r2SCAN+rVV10 predicts that EuIn17SbSe8S9 (P3m1) has a volume of 31.8 Å³/atom.
r²SCAN gives the (210) Rh15OsGe8 surface (Pm) (slab: large) an adsorption energy of H2O by r2SCAN of -0.74 eV, an adsorption energy of NH3 by r2SCAN of -1.31 eV and an adsorption energy of H2O less that of NH3 by r2SCAN of 0.58 eV.
r²SCAN predicts that the (10-1) Mo3OHI5 surface (C2/c) has a surface energy of 0.43 J/m2.
r²SCAN gives Mn5V3Si16 (C2/m) (remark: the magnetic order is undecided) a largest atomic moment of 1.31 μB, a magnetisation of 0.08 T, a size of the spin polarisation at Fermi level of 78 % and a lead of parallel spins over the best other order of 1 meV per magnetic atom.
r²SCAN gives AlTi5GeSi8 (I4_1/a) an energy of formation of -0.53 eV/atom.
r²SCAN predicts that PdNi3 (I4/mmm) has a density of 9.99 g/cm³, an energy above competing phases of 48 meV/atom, a cohesive energy of 4.47 eV/atom and a states at Fermi level of 1.25 per eV per atom.
r²SCAN predicts that CrAg2S2F (P-3m1) has a volume of 16.4 Å³/atom.
GGA-PBEsol predicts that Ru2Tm3La2 (C2/c) has a density of 9.23 g/cm³ and a states at Fermi level of 0.95 per eV per atom.